Calculated properties

Calculations on Ti3PtN (R-3c) with r2SCAN meta-GGA yield an E_form of -1.36 eV per atom.
With r²SCAN0, we obtain for forsterite (Mg2SiO4) (#62) an E_form of -3.13 eV per atom. In experiments on it, the formation enthalpy is -2178.5 kJ/mol, or -3.2255 eV/atom (forsterite, 298 K).
With r²SCAN+rVV10, we obtain for La2GeS (R-3m) an E_form of -1.72 eV per atom.
With HSE06 hybrid DFT, we obtain for HoOsGeH (#129) an E_form of -0.57 eV per atom.
Calculations on PbFeO(BO3) (Pnma) with r²SCAN+rVV10 yield an E_form of -1.95 eV per atom.
Calculations on Be7Al8ReSi8N24 (#1) with r2SCAN meta-GGA yield an E_form of -1.27 eV per atom.
With r²SCAN+rVV10, we obtain for cubic InAs (#216) an E_form of -0.36 eV per atom. Experiment gives InAs (F-43m) a formation enthalpy of -0.304 eV/atom (298 K).
With r2SCAN meta-GGA, we obtain for CaNbF6 (R-3m) an E_form of -3.62 eV per atom.
Calculations on hexagonal close-packed Tm (spin-unpolarized) with r2SCAN meta-GGA yield an E_form of 0.00 eV per atom.
Calculations on Pb2HfF8 (C2/m) with r²SCAN+rVV10 yield an E_form of -3.26 eV per atom.
Calculations on Tm2MgGe2 (#127) with r2SCAN meta-GGA yield an E_form of -0.85 eV per atom.
Calculations on Pt5Be4Cd (#123) with r2SCAN meta-GGA yield an E_form of -0.72 eV per atom.
Calculations on MgSc2Te4 (#12) with r²SCAN+rVV10 yield an E_form of -1.32 eV per atom.
Calculations on Ho2Ni3Ga5 (#36) with r2SCAN meta-GGA yield an E_form of -0.60 eV per atom.
Calculations on Mg8CdIr7F48 (#148) with r2SCAN meta-GGA yield an E_form of -2.48 eV per atom.
With r²SCAN+rVV10, we obtain for Y2InSn3 (#65) an E_form of -0.66 eV per atom.